{"formula": "rhombohedral Cs3AgO", "sg": "R-3", "xc": "DFT-r2SCAN", "net magnetization [Bohr magnetons per atom]": 0.0}
{"formula": "orthorhombic cadmium metastannate", "sg": "Pnma", "xc": "DFT-HSE06", "net magnetization [Bohr magnetons per atom]": 0.0}
{"formula": "BiF5", "sg": "I4/m", "xc": "DFT-HSE06", "net magnetization [Bohr magnetons per atom]": 0.0}
{"formula": "NaAs4O6Br", "sg": "P-31m", "xc": "r2SCAN+rVV10", "net magnetization [Bohr magnetons per atom]": 0.0}
{"formula": "hexagonal NaSnN", "sg": "P63mc", "xc": "rev-vdW-DF2", "net magnetization [Bohr magnetons per atom]": 0.0}
{"formula": "cubic LiBaI3", "sg": "Pm-3m", "xc": "DFT-r2SCAN", "net magnetization [Bohr magnetons per atom]": 0.0}
{"formula": "rhombohedral Li3Cu3V2Se8", "sg": "R3m", "xc": "DFT-r2SCAN", "net magnetization [Bohr magnetons per atom]": 0.0}
{"formula": "tetragonal Sr3Cu2O4Br2", "sg": "I4/mmm", "xc": "vdW-DF-cx", "net magnetization [Bohr magnetons per atom]": 0.0}